Relaxed structures from a DFT study of the reaction O-Cu(hfac)* + HCOOH → O-Cu(O2CH)* + Hhfac (co-reactant's ligand exchange; following O-H* + Cu(hfac)2 → O-Cu(hfac)* + Hhfac; the grafted Cu is bonded to one O of the surface) on α-cristobalite SiO2(101) with 4.9 single silanols per nm²

They can include metastable forms and reference structures, such as a clean host or a free molecule. Learned potentials proposed many of the starting structures, and made any amorphous part.

A slab (C6CuF6H18O68Si32, net moment 1 μB), relaxed in r2SCAN+rVV10 with the first 40 atoms held:
131
Lattice="12.8567 0 0 -2.0524 12.6918 0 0 0 27.5" pbc="T T F"
H 7.08 2.814 6
H 3.353 5.987 6
H -0.375 9.16 6
H 8.755 12.333 6
H 1.73 0.184 6.474
H 10.859 3.357 6.474
H 7.132 6.53 6.474
H 3.405 9.703 6.474
O 5.86 1.102 7.332
O 2.133 4.275 7.332
O 11.262 7.448 7.332
O 7.535 10.621 7.332
Si 6.589 2.542 7.355
Si 2.862 5.715 7.355
Si -0.866 8.888 7.355
Si 8.264 12.061 7.355
Si 2.254 0.294 7.843
O 9.266 0.518 7.774
Si 11.383 3.467 7.843
O 5.539 3.691 7.774
Si 7.656 6.64 7.843
O 1.812 6.864 7.774
Si 3.929 9.813 7.843
O 10.942 10.037 7.774
O 0 2.816 7.898
O 9.129 5.989 7.898
O 5.402 9.162 7.898
O 1.675 12.335 7.898
Si 5.232 0.017 8.345
O 2.383 1.84 8.29
Si 1.505 3.19 8.345
O 11.512 5.013 8.29
Si 10.634 6.363 8.345
O 7.785 8.186 8.29
Si 6.907 9.536 8.345
O 4.058 11.358 8.29
O 7.806 2.577 8.414
O 4.078 5.75 8.414
O 0.351 8.923 8.414
O 9.48 12.096 8.414
Si 9.101 1.721 8.844
O 10.409 2.669 8.866
Si 5.379 4.895 8.854
O 6.681 5.849 8.863
Si 1.648 8.065 8.858
O 2.954 9.017 8.863
Si 10.778 11.239 8.86
O -0.773 12.191 8.862
O 1.538 3.793 9.841
O 10.655 7.004 9.823
O 6.947 10.17 9.823
O 5.282 0.612 9.853
O 8.836 1.155 10.329
O 5.199 4.337 10.36
O 1.441 7.506 10.36
O 10.567 10.707 10.372
O 0.015 2.128 11.206
O 9.202 5.31 11.208
O 5.46 8.475 11.191
Si 6.251 9.887 11.241
O 1.674 11.639 11.184
Si 4.536 0.339 11.251
Si 0.843 3.522 11.27
Si 9.983 6.732 11.259
O 5.217 11.094 11.549
O 3.587 1.589 11.6
O -0.15 4.753 11.593
O 8.958 7.932 11.603
Si 9.328 1.341 11.854
Si 5.652 4.539 11.903
Si 1.889 7.711 11.907
Si 11.011 10.883 11.924
O 10.784 0.678 12.016
O 3.372 7.115 12.136
O 7.127 3.944 12.162
O -0.381 10.264 12.158
O 9.478 2.893 12.27
O 5.741 6.099 12.312
O 1.979 9.268 12.314
Si 12.298 1.129 12.355
O 1.978 3.477 12.426
Si 8.684 4.297 12.373
O 11.142 6.736 12.385
Si 4.917 7.485 12.365
O 7.381 9.903 12.392
Si 1.167 10.668 12.405
O -1.763 12.441 12.373
O 5.636 0.229 12.481
Si -0.397 5.866 12.746
Si 5.031 12.165 12.739
O 8.259 0.564 12.791
Si 3.354 2.7 12.767
O 4.591 3.735 12.817
O 0.86 6.878 12.84
Si 8.709 9.048 12.753
O 9.955 10.071 12.846
O 12.386 1.943 13.756
O 8.954 5.021 13.808
O 5.135 8.247 13.795
O 1.399 11.425 13.8
H 9.86 4.96 14.145
O -0.744 5.108 14.144
O 3.289 1.962 14.209
H -0.486 4.178 14.204
H 6.028 8.195 14.163
O 8.358 8.315 14.163
H 4.83 10.441 14.157
O 4.849 11.41 14.168
H 8.698 7.422 14.297
Cu 2.655 12.689 14.449
H 0.031 1.521 14.485
H 2.485 1.49 14.52
H 0.317 11.278 14.803
O 5.984 1.308 14.925
O 1.204 0.636 15.327
F 6.547 4.056 15.377
O -0.494 11.11 15.435
F 8.204 2.66 15.534
C -1.136 12.19 15.704
C 6.043 1.865 16.051
C 7.043 3.03 16.082
H 10.837 12.015 16.332
O 2.026 12.442 16.252
C 4.4 0.51 17.201
C 5.315 1.559 17.196
F 7.288 3.465 17.325
H 5.479 2.127 18.097
F 2.337 0.193 18.307
C 3.663 0.169 18.508
F 1.945 11.63 18.912
F 3.944 1.023 19.497

A slab (C6CuF6H18O68Si32, net moment 1 μB), relaxed in r2SCAN+rVV10 with the first 40 atoms held:
131
Lattice="12.8567 0 0 -2.0524 12.6918 0 0 0 27.5" pbc="T T F"
H 7.08 2.814 6
H 3.353 5.987 6
H -0.375 9.16 6
H 8.755 12.333 6
H 1.73 0.184 6.474
H 10.859 3.357 6.474
H 7.132 6.53 6.474
H 3.405 9.703 6.474
O 5.86 1.102 7.332
O 2.133 4.275 7.332
O 11.262 7.448 7.332
O 7.535 10.621 7.332
Si 6.589 2.542 7.355
Si 2.862 5.715 7.355
Si -0.866 8.888 7.355
Si 8.264 12.061 7.355
Si 2.254 0.294 7.843
O 9.266 0.518 7.774
Si 11.383 3.467 7.843
O 5.539 3.691 7.774
Si 7.656 6.64 7.843
O 1.812 6.864 7.774
Si 3.929 9.813 7.843
O 10.942 10.037 7.774
O 0 2.816 7.898
O 9.129 5.989 7.898
O 5.402 9.162 7.898
O 1.675 12.335 7.898
Si 5.232 0.017 8.345
O 2.383 1.84 8.29
Si 1.505 3.19 8.345
O 11.512 5.013 8.29
Si 10.634 6.363 8.345
O 7.785 8.186 8.29
Si 6.907 9.536 8.345
O 4.058 11.358 8.29
O 7.806 2.577 8.414
O 4.078 5.75 8.414
O 0.351 8.923 8.414
O 9.48 12.096 8.414
Si 9.102 1.717 8.858
O 10.408 2.67 8.866
Si 5.379 4.896 8.852
O 6.682 5.849 8.863
Si 1.65 8.067 8.853
O 2.955 9.019 8.863
Si 10.779 11.237 8.852
O -0.776 12.194 8.865
O 5.232 0.669 9.821
O 1.515 3.793 9.842
O 10.658 7.003 9.825
O 6.971 10.183 9.815
O 10.576 10.651 10.343
O 8.887 1.151 10.361
O 5.191 4.356 10.361
O 1.457 7.508 10.356
O 9.278 5.283 11.243
O 5.491 8.496 11.182
Si 6.277 9.91 11.233
O 1.719 11.706 11.224
Si 4.555 0.431 11.265
O 0.035 2.175 11.315
Si 0.859 3.571 11.298
Si 10.005 6.731 11.27
O 5.235 11.109 11.524
O 3.574 1.652 11.637
O -0.132 4.809 11.612
O 8.951 7.909 11.612
Si 9.366 1.308 11.903
Si 5.677 4.564 11.892
Si 1.939 7.729 11.887
Si 11.06 10.839 11.877
O 10.841 0.694 12.104
O 7.153 3.959 12.109
O 3.414 7.116 12.117
O -0.32 10.234 12.103
O 9.47 2.861 12.335
O 5.793 6.126 12.305
O 2.069 9.293 12.27
O -1.687 12.402 12.27
O 5.747 0.419 12.367
Si 12.38 1.082 12.404
O 2.015 3.59 12.426
Si 8.702 4.28 12.389
O 11.166 6.788 12.396
Si 4.956 7.501 12.352
O 7.415 9.926 12.382
Si 1.218 10.668 12.376
Si 8.732 9.051 12.744
Si 4.983 12.208 12.677
O 8.326 0.475 12.842
Si 3.363 2.775 12.8
O 4.63 3.785 12.834
Si -0.364 5.934 12.755
O 0.899 6.94 12.844
O 10.01 10.04 12.82
O 8.925 5.001 13.836
O 5.161 8.281 13.781
O 1.423 11.37 13.808
O 12.574 1.706 13.893
O 4.588 11.349 14.039
H 4.913 10.432 14.063
O 3.108 2.117 14.247
H 9.823 4.944 14.192
O -0.712 5.225 14.18
H 6.035 8.187 14.185
O 8.379 8.346 14.168
H 8.712 7.453 14.312
H 0.413 1.306 14.428
H -0.234 4.421 14.407
H 0.325 11.886 14.507
H 3.867 1.717 14.71
F 6.984 2.762 14.741
Cu 2.684 11.345 15.209
O -0.408 12.14 15.244
O 5.14 0.72 15.49
C 6.507 2.565 15.981
C 6.154 1.075 16.135
F 5.417 3.325 16.129
C 0.057 11.745 16.379
O 3.881 10.848 16.576
O 1.178 11.266 16.579
C 7.004 0.275 16.906
F 7.432 2.986 16.851
F 6.414 9.916 17.121
C 4.771 11.598 17.06
H -0.636 11.859 17.22
H 7.841 0.74 17.4
C 5.787 10.81 17.904
F 6.721 11.592 18.46
F 5.17 10.142 18.882

A slab (C6CuF6H18O68Si32, net moment 1 μB), relaxed in r2SCAN+rVV10 with the first 40 atoms held:
131
Lattice="12.8567 0 0 -2.0524 12.6918 0 0 0 27.5" pbc="T T F"
H 7.08 2.814 6
H 3.353 5.987 6
H -0.375 9.16 6
H 8.755 12.333 6
H 1.73 0.184 6.474
H 10.859 3.357 6.474
H 7.132 6.53 6.474
H 3.405 9.703 6.474
O 5.86 1.102 7.332
O 2.133 4.275 7.332
O 11.262 7.448 7.332
O 7.535 10.621 7.332
Si 6.589 2.542 7.355
Si 2.862 5.715 7.355
Si -0.866 8.888 7.355
Si 8.264 12.061 7.355
Si 2.254 0.294 7.843
O 9.266 0.518 7.774
Si 11.383 3.467 7.843
O 5.539 3.691 7.774
Si 7.656 6.64 7.843
O 1.812 6.864 7.774
Si 3.929 9.813 7.843
O 10.942 10.037 7.774
O 0 2.816 7.898
O 9.129 5.989 7.898
O 5.402 9.162 7.898
O 1.675 12.335 7.898
Si 5.232 0.017 8.345
O 2.383 1.84 8.29
Si 1.505 3.19 8.345
O 11.512 5.013 8.29
Si 10.634 6.363 8.345
O 7.785 8.186 8.29
Si 6.907 9.536 8.345
O 4.058 11.358 8.29
O 7.806 2.577 8.414
O 4.078 5.75 8.414
O 0.351 8.923 8.414
O 9.48 12.096 8.414
Si 9.101 1.721 8.846
Si 5.38 4.893 8.85
Si 1.649 8.06 8.85
O 10.408 2.669 8.866
O 6.678 5.854 8.861
O 2.951 9.019 8.865
Si 10.785 11.239 8.861
O -0.775 12.199 8.862
O 5.211 0.662 9.823
O 1.554 3.82 9.828
O 10.654 7.015 9.819
O 6.913 10.184 9.826
O 8.859 1.149 10.338
O 5.221 4.315 10.346
O 1.448 7.43 10.323
O 10.647 10.684 10.377
O 0.063 2.193 11.239
O 9.19 5.372 11.241
Si 4.548 0.471 11.281
Si 0.88 3.593 11.272
Si 9.987 6.782 11.263
O 5.429 8.569 11.266
Si 6.248 9.963 11.274
O 1.717 11.747 11.321
O 3.565 1.694 11.633
O -0.139 4.817 11.555
O 8.983 8.003 11.597
O 5.241 11.184 11.62
Si 9.404 1.375 11.843
Si 5.688 4.567 11.877
Si 1.924 7.669 11.851
Si -1.759 10.906 11.924
O 10.859 0.717 12.001
O 3.395 7.052 12.11
O 2.066 9.248 12.125
O 9.536 2.937 12.214
O 7.151 3.943 12.16
O 5.825 6.146 12.201
O -0.294 10.315 12.253
O -1.682 12.473 12.312
O 5.763 0.507 12.355
Si 12.375 1.153 12.357
O 2.005 3.608 12.43
Si 8.702 4.314 12.375
O 11.148 6.787 12.389
Si 4.927 7.474 12.357
O 7.414 9.976 12.396
Si 1.288 10.634 12.43
Si -0.39 5.908 12.725
Si 8.748 9.122 12.745
Si 5.024 12.364 12.698
O 8.376 0.606 12.845
Si 3.373 2.81 12.811
O 4.609 3.853 12.827
O 0.87 6.921 12.828
O 10.013 10.123 12.844
O 12.473 1.885 13.801
O 8.965 4.963 13.844
O 5.081 8.116 13.851
O 1.739 11.127 13.898
H 9.886 4.94 14.146
O -0.757 5.129 14.108
H -0.394 4.241 14.219
H 5.99 8.221 14.167
O 8.389 8.412 14.166
O 4.696 11.683 14.181
O 3.322 2.173 14.28
H 8.79 7.559 14.362
H 0.154 1.427 14.478
H 2.696 1.47 14.519
Cu 3.231 10.387 14.804
H 5.44 11.461 14.754
H 0.669 11.145 14.947
O 1.371 0.436 15.227
O 2.213 8.831 15.259
F 1.967 5.83 15.393
O -0.054 11.02 15.68
C -0.821 12.055 15.803
F 0.343 7.153 15.976
C 2.552 7.988 16.125
O 4.581 10.033 16.102
C 1.59 6.791 16.248
H -1.649 11.883 16.503
C 4.618 9.013 16.85
C 3.686 7.995 16.94
F 6.961 8.898 16.907
F 1.616 6.269 17.486
H 3.841 7.188 17.637
C 5.887 8.957 17.708
F 5.915 7.896 18.52
F 5.991 10.06 18.46

A slab (C6CuF6H18O68Si32, net moment 1 μB), relaxed in r2SCAN+rVV10 with the first 40 atoms held:
131
Lattice="12.8567 0 0 -2.0524 12.6918 0 0 0 27.5" pbc="T T F"
H 7.08 2.814 6
H 3.353 5.987 6
H -0.375 9.16 6
H 8.755 12.333 6
H 1.73 0.184 6.474
H 10.859 3.357 6.474
H 7.132 6.53 6.474
H 3.405 9.703 6.474
O 5.86 1.102 7.332
O 2.133 4.275 7.332
O 11.262 7.448 7.332
O 7.535 10.621 7.332
Si 6.589 2.542 7.355
Si 2.862 5.715 7.355
Si -0.866 8.888 7.355
Si 8.264 12.061 7.355
Si 2.254 0.294 7.843
O 9.266 0.518 7.774
Si 11.383 3.467 7.843
O 5.539 3.691 7.774
Si 7.656 6.64 7.843
O 1.812 6.864 7.774
Si 3.929 9.813 7.843
O 10.942 10.037 7.774
O 0 2.816 7.898
O 9.129 5.989 7.898
O 5.402 9.162 7.898
O 1.675 12.335 7.898
Si 5.232 0.017 8.345
O 2.383 1.84 8.29
Si 1.505 3.19 8.345
O 11.512 5.013 8.29
Si 10.634 6.363 8.345
O 7.785 8.186 8.29
Si 6.907 9.536 8.345
O 4.058 11.358 8.29
O 7.806 2.577 8.414
O 4.078 5.75 8.414
O 0.351 8.923 8.414
O 9.48 12.096 8.414
Si 10.776 11.237 8.849
Si 9.106 1.718 8.857
O 10.407 2.676 8.864
Si 5.378 4.894 8.856
O 6.681 5.847 8.863
Si 1.651 8.067 8.853
O 2.953 9.021 8.863
O -0.775 12.19 8.865
O 5.243 0.629 9.84
O 1.52 3.832 9.824
O 10.647 6.999 9.828
O 6.97 10.181 9.814
O 10.537 10.656 10.334
O 8.926 1.153 10.362
O 5.187 4.348 10.365
O 1.463 7.502 10.357
O 0.053 2.187 11.249
O 5.447 8.546 11.2
Si 6.257 9.948 11.23
Si 4.583 0.445 11.3
Si 0.846 3.599 11.267
O 9.192 5.348 11.262
Si 9.974 6.767 11.271
O 1.691 11.759 11.345
O 5.25 11.179 11.497
O 3.629 1.708 11.604
O -0.158 4.823 11.598
O 8.957 7.976 11.604
Si 9.388 1.359 11.904
Si 5.646 4.581 11.903
Si 1.926 7.751 11.89
Si 11.036 10.862 11.859
O -0.358 10.22 12.045
O 10.863 0.769 12.17
O 7.109 3.959 12.16
O 3.397 7.144 12.156
O -1.68 12.43 12.225
O 9.472 2.924 12.29
O 5.777 6.151 12.27
O 2.031 9.315 12.26
O 5.758 0.423 12.418
Si 12.42 1.125 12.383
O 1.994 3.62 12.402
Si 8.66 4.313 12.4
O 11.135 6.791 12.402
Si 4.945 7.529 12.365
O 7.388 9.96 12.387
Si 1.153 10.673 12.426
Si -0.386 5.946 12.743
Si 8.716 9.103 12.746
Si 5.029 12.237 12.702
O 8.342 0.548 12.84
Si 3.339 2.797 12.77
O 0.87 6.965 12.841
O 9.982 10.105 12.83
O 4.575 3.839 12.857
O 5.192 8.27 13.802
O -0.169 1.779 13.85
O 8.889 4.996 13.864
O 1.212 11.227 13.936
H 5.084 10.459 14.069
O 4.762 11.374 14.068
H 0.747 1.736 14.162
O 2.975 2.073 14.171
H 9.789 4.944 14.209
O -0.694 5.236 14.179
H 6.078 8.17 14.179
O 8.356 8.389 14.165
H -0.3 4.371 14.337
H 8.755 7.532 14.349
H 3.585 1.427 14.563
H 0.261 10.274 14.681
F 6.366 2.536 14.757
O -0.111 9.406 15.111
Cu 2.575 11.012 15.244
O 4.861 0.268 15.498
C 0.912 8.697 15.454
O 2.086 9.081 15.455
H 0.672 7.676 15.766
C 5.985 2.274 16.016
C 5.813 0.754 16.177
F 4.832 2.91 16.247
O 3.806 10.59 16.636
F 6.909 2.78 16.839
C 6.716 0.088 16.994
C 4.611 11.399 17.158
F 6.443 9.935 17.289
H 7.475 0.652 17.508
C 5.656 10.709 18.049
F 6.438 11.583 18.696
F 5.061 9.933 18.959

A slab (C5CuF6H16O66Si32, net moment 1 μB), relaxed in r2SCAN+rVV10 with the first 40 atoms held:
126
Lattice="12.8567 0 0 -2.0524 12.6918 0 0 0 27.5" pbc="T T F"
H 7.08 2.814 6
H 3.353 5.987 6
H -0.375 9.16 6
H 8.755 12.333 6
H 1.73 0.184 6.474
H 10.859 3.357 6.474
H 7.132 6.53 6.474
H 3.405 9.703 6.474
O 5.86 1.102 7.332
O 2.133 4.275 7.332
O 11.262 7.448 7.332
O 7.535 10.621 7.332
Si 6.589 2.542 7.355
Si 2.862 5.715 7.355
Si -0.866 8.888 7.355
Si 8.264 12.061 7.355
Si 2.254 0.294 7.843
O 9.266 0.518 7.774
Si 11.383 3.467 7.843
O 5.539 3.691 7.774
Si 7.656 6.64 7.843
O 1.812 6.864 7.774
Si 3.929 9.813 7.843
O 10.942 10.037 7.774
O 0 2.816 7.898
O 9.129 5.989 7.898
O 5.402 9.162 7.898
O 1.675 12.335 7.898
Si 5.232 0.017 8.345
O 2.383 1.84 8.29
Si 1.505 3.19 8.345
O 11.512 5.013 8.29
Si 10.634 6.363 8.345
O 7.785 8.186 8.29
Si 6.907 9.536 8.345
O 4.058 11.358 8.29
O 7.806 2.577 8.414
O 4.078 5.75 8.414
O 0.351 8.923 8.414
O 9.48 12.096 8.414
Si 9.101 1.719 8.848
Si 5.381 4.894 8.849
O 10.408 2.669 8.867
O 6.681 5.85 8.864
Si 1.65 8.067 8.862
O 2.956 9.018 8.861
Si 10.78 11.237 8.857
O -0.777 12.197 8.864
O 5.281 0.685 9.8
O 10.654 6.993 9.829
O 6.899 10.188 9.825
O 1.529 3.774 9.858
O 8.864 1.143 10.341
O 5.209 4.312 10.346
O 1.459 7.525 10.371
O 10.589 10.67 10.357
Si 4.556 0.389 11.195
O 5.503 8.489 11.244
O 1.771 11.652 11.166
O 0.015 2.176 11.306
Si 0.874 3.549 11.317
O 9.225 5.312 11.257
Si 9.998 6.737 11.275
Si 6.262 9.915 11.281
O 3.53 1.59 11.515
O 8.97 7.934 11.618
O -0.082 4.801 11.656
O 5.222 11.102 11.666
Si 9.38 1.327 11.861
Si 5.681 4.521 11.88
Si 1.942 7.75 11.908
Si 11.086 10.852 11.892
O 10.829 0.655 12.04
O 7.151 3.908 12.149
O 3.408 7.109 12.12
O -0.293 10.265 12.106
O 5.722 0.463 12.329
O 9.522 2.882 12.265
O 5.771 6.076 12.284
O 2.06 9.302 12.312
O -1.698 12.416 12.305
Si 12.351 1.082 12.379
Si 8.703 4.27 12.39
O 11.162 6.759 12.396
Si 4.953 7.469 12.392
O 7.448 9.957 12.379
Si 1.245 10.704 12.409
O 2.021 3.479 12.47
Si 3.393 2.662 12.712
Si 4.987 12.292 12.722
O 8.327 0.557 12.834
O 4.624 3.705 12.797
Si -0.354 5.94 12.778
Si 8.753 9.075 12.751
O 10.04 10.05 12.835
O 0.897 6.954 12.858
O 12.499 1.786 13.841
O 5.162 8.154 13.841
O 1.461 11.484 13.778
O 8.93 4.934 13.861
O 3.386 1.769 14.097
H 9.837 4.896 14.197
O -0.718 5.25 14.207
H 6.052 8.141 14.212
O 8.39 8.384 14.179
O 4.48 11.751 14.185
H 8.785 7.529 14.377
Cu 4.528 0.121 14.496
H -0.179 4.51 14.499
H 12.649 1.213 14.595
H 3.473 2.345 14.942
H 5.081 11.627 14.924
F 8.578 2.161 15.39
F 3.752 6.053 15.441
O 5.458 1.051 15.856
O 3.635 3.443 15.91
F 5.872 6.107 15.896
C 6.266 2.016 15.981
C 6.027 3.379 15.966
C 4.75 3.98 15.982
H 6.884 4.03 16.066
C 4.705 5.509 16.197
F 7.924 0.308 16.309
C 7.735 1.64 16.296
F 8.103 2.102 17.5
F 4.429 5.784 17.482

A slab (CCuH16O66Si32, net moment 1 μB), relaxed in r2SCAN+rVV10 with the first 40 atoms held:
116
Lattice="12.8567 0 0 -2.0524 12.6918 0 0 0 27.5" pbc="T T F"
H 7.08 2.814 6
H 3.353 5.987 6
H -0.375 9.16 6
H 8.755 12.333 6
H 1.73 0.184 6.474
H 10.859 3.357 6.474
H 7.132 6.53 6.474
H 3.405 9.703 6.474
O 5.86 1.102 7.332
O 2.133 4.275 7.332
O 11.262 7.448 7.332
O 7.535 10.621 7.332
Si 6.589 2.542 7.355
Si 2.862 5.715 7.355
Si -0.866 8.888 7.355
Si 8.264 12.061 7.355
Si 2.254 0.294 7.843
O 9.266 0.518 7.774
Si 11.383 3.467 7.843
O 5.539 3.691 7.774
Si 7.656 6.64 7.843
O 1.812 6.864 7.774
Si 3.929 9.813 7.843
O 10.942 10.037 7.774
O 0 2.816 7.898
O 9.129 5.989 7.898
O 5.402 9.162 7.898
O 1.675 12.335 7.898
Si 5.232 0.017 8.345
O 2.383 1.84 8.29
Si 1.505 3.19 8.345
O 11.512 5.013 8.29
Si 10.634 6.363 8.345
O 7.785 8.186 8.29
Si 6.907 9.536 8.345
O 4.058 11.358 8.29
O 7.806 2.577 8.414
O 4.078 5.75 8.414
O 0.351 8.923 8.414
O 9.48 12.096 8.414
Si 9.106 1.718 8.855
O 10.407 2.675 8.866
Si 5.377 4.894 8.859
O 6.681 5.847 8.864
Si 1.649 8.064 8.852
O 2.954 9.018 8.863
Si 10.782 11.237 8.858
O -0.777 12.198 8.861
O 5.21 0.66 9.833
O 1.509 3.859 9.805
O 10.641 7 9.827
O 6.973 10.182 9.814
O 1.447 7.476 10.341
O 8.917 1.144 10.359
O 5.191 4.358 10.377
O 10.613 10.66 10.357
O 0.066 2.194 11.234
Si 0.828 3.625 11.241
O 5.467 8.511 11.179
Si 6.264 9.919 11.224
Si 4.54 0.438 11.288
O 9.189 5.348 11.266
Si 9.968 6.771 11.27
O 1.708 11.722 11.294
O 5.226 11.132 11.493
O -0.206 4.823 11.567
O 8.949 7.983 11.596
O 3.571 1.666 11.684
Si 9.388 1.348 11.898
Si 5.643 4.574 11.921
Si 1.909 7.718 11.875
Si 11.079 10.882 11.899
O 3.388 7.108 12.12
O 10.866 0.777 12.161
O 7.11 3.965 12.187
O 2.043 9.278 12.224
O -0.321 10.271 12.19
O -1.678 12.457 12.245
O 9.451 2.91 12.291
O 2.004 3.695 12.339
O 5.762 6.141 12.317
Si 4.922 7.516 12.347
O 5.756 0.444 12.384
Si 12.421 1.15 12.38
Si 8.665 4.314 12.408
O 11.124 6.806 12.401
O 7.384 9.957 12.388
Si 1.234 10.67 12.466
Si 5.012 12.235 12.642
Si -0.41 5.933 12.733
Si 8.725 9.112 12.74
O 8.344 0.502 12.825
Si 3.293 2.829 12.786
O 0.865 6.921 12.826
O 9.986 10.115 12.824
O 4.589 3.797 12.871
O -0.189 1.842 13.833
O 5.13 8.316 13.769
O 8.92 4.987 13.87
O 1.531 11.273 13.9
H 4.811 10.409 13.992
O 4.629 11.368 14.017
H 0.73 1.841 14.145
O -0.756 5.19 14.142
H 6.02 8.247 14.145
O 2.807 2.245 14.21
H 9.836 4.963 14.182
O 8.364 8.398 14.16
H -0.367 4.322 14.297
H 8.769 7.546 14.349
H 3.297 1.667 14.818
Cu 2.895 11.916 14.917
O 3.915 0.598 16.055
O 3.908 12.656 16.421
C 4.976 0.681 16.74
H 5.035 1.359 17.598

A slab (CCuH16O66Si32, net moment 1 μB), relaxed in r2SCAN+rVV10 with the first 40 atoms held:
116
Lattice="12.8567 0 0 -2.0524 12.6918 0 0 0 27.5" pbc="T T F"
H 7.08 2.814 6
H 3.353 5.987 6
H -0.375 9.16 6
H 8.755 12.333 6
H 1.73 0.184 6.474
H 10.859 3.357 6.474
H 7.132 6.53 6.474
H 3.405 9.703 6.474
O 5.86 1.102 7.332
O 2.133 4.275 7.332
O 11.262 7.448 7.332
O 7.535 10.621 7.332
Si 6.589 2.542 7.355
Si 2.862 5.715 7.355
Si -0.866 8.888 7.355
Si 8.264 12.061 7.355
Si 2.254 0.294 7.843
O 9.266 0.518 7.774
Si 11.383 3.467 7.843
O 5.539 3.691 7.774
Si 7.656 6.64 7.843
O 1.812 6.864 7.774
Si 3.929 9.813 7.843
O 10.942 10.037 7.774
O 0 2.816 7.898
O 9.129 5.989 7.898
O 5.402 9.162 7.898
O 1.675 12.335 7.898
Si 5.232 0.017 8.345
O 2.383 1.84 8.29
Si 1.505 3.19 8.345
O 11.512 5.013 8.29
Si 10.634 6.363 8.345
O 7.785 8.186 8.29
Si 6.907 9.536 8.345
O 4.058 11.358 8.29
O 7.806 2.577 8.414
O 4.078 5.75 8.414
O 0.351 8.923 8.414
O 9.48 12.096 8.414
Si 5.382 4.897 8.847
Si 9.103 1.718 8.854
O 10.408 2.67 8.867
O 6.681 5.854 8.861
Si 1.65 8.064 8.854
O 2.952 9.02 8.862
Si 10.777 11.236 8.854
O -0.775 12.191 8.865
O 5.255 0.668 9.815
O 10.667 7.009 9.821
O 6.908 10.205 9.818
O 1.526 3.771 9.855
O 5.222 4.337 10.349
O 1.467 7.467 10.342
O 10.555 10.659 10.344
O 8.892 1.146 10.356
Si 4.542 0.453 11.24
O 9.266 5.302 11.23
O 5.474 8.522 11.212
O 0.05 2.161 11.342
Si 0.885 3.549 11.322
Si 10.016 6.738 11.265
Si 6.269 9.926 11.266
O 1.741 11.72 11.253
O 3.567 1.69 11.556
O -0.102 4.793 11.632
O 8.966 7.918 11.608
O 5.23 11.108 11.675
Si 9.407 1.333 11.882
Si 5.706 4.567 11.876
Si 1.952 7.714 11.87
Si 11.08 10.827 11.87
O -0.304 10.201 12.02
O 10.857 0.677 12.09
O 7.173 3.945 12.132
O 3.423 7.088 12.118
O 2.091 9.283 12.192
O 5.74 0.504 12.35
O 9.527 2.888 12.288
O 5.829 6.134 12.257
O -1.672 12.384 12.284
Si 12.397 1.063 12.426
Si 8.725 4.287 12.379
O 11.176 6.773 12.389
Si 4.96 7.489 12.359
O 7.442 9.939 12.375
Si 1.218 10.643 12.376
O 2.029 3.55 12.471
Si 8.753 9.056 12.741
Si 4.987 12.323 12.693
O 8.34 0.556 12.849
Si 3.416 2.761 12.778
O 4.641 3.813 12.81
Si -0.349 5.93 12.758
O 0.908 6.943 12.84
O 10.039 10.029 12.827
O 8.959 4.982 13.835
O 5.172 8.215 13.81
O 1.347 11.24 13.839
O 12.566 1.695 13.907
O 3.471 2.02 14.2
H 9.867 4.948 14.168
O -0.706 5.232 14.187
H 6.073 8.163 14.16
O 8.377 8.351 14.162
O 4.486 11.668 14.17
H 8.738 7.473 14.326
H 4.75 10.748 14.328
H -0.243 4.418 14.413
H 2.737 1.454 14.543
H 0.248 1.217 14.558
Cu 2.624 12.091 14.811
O 1.755 0.561 15.513
O 1.638 12.439 16.33
C 2.451 0.071 16.404
H -0.037 12.574 17.399
